Calculated properties

LiUN2 (I41/amd) by r²SCAN => specific heat at constant volume at 298 K 0.296 J g⁻¹ K⁻¹
Ag2Cr2SbS6 (C2/m) by r²SCAN => specific heat at constant volume at 298 K 0.390 J g⁻¹ K⁻¹
Li3VO4·6H2O (R3) by r²SCAN => specific heat at constant volume at 298 K 1.31 J g⁻¹ K⁻¹
Ba2ZnSc(BO3)3 (P-1) by r²SCAN => specific heat at constant volume at 298 K 0.478 J g⁻¹ K⁻¹
zinc telluride (ZnTe) (P6_422) by r2SCAN+rVV10 => specific heat at constant volume at 298 K 0.250 J g⁻¹ K⁻¹
HgZnSe2 (Pna2_1) by r2SCAN+rVV10 => specific heat at constant volume at 298 K 0.226 J g⁻¹ K⁻¹
LiHoO2 (P2_1/c) by r²SCAN => specific heat at constant volume at 298 K 0.385 J g⁻¹ K⁻¹
MgCd4O5 (I-4) by r²SCAN => specific heat at constant volume at 298 K 0.372 J g⁻¹ K⁻¹
NASICON-type MnTi4(PO4)6 by r2SCAN+U => specific heat at constant volume at 298 K 0.689 J g⁻¹ K⁻¹
Sm2SCl4 (C2/c) by r²SCAN => specific heat at constant volume at 298 K 0.347 J g⁻¹ K⁻¹
Ag2InGaS4 (I-4) by r²SCAN => specific heat at constant volume at 298 K 0.347 J g⁻¹ K⁻¹
PrBi2O4Br (P4/mmm) by r²SCAN => specific heat at constant volume at 298 K 0.246 J g⁻¹ K⁻¹